Simulation summary

crystal, symmetry, system, method, remark, result
TaNiO4(110) surface, I4_1md, 11.6 Å film, HSE06, -, maximum local spin moment 1.042 Bohr magnetons
Sr2Sb2Te, -, "(101) surface slab, about 12 Å thick (on the ordered crystal's own axes)", HSE06, doubtful, CBM depth below vacuum 2.3 eV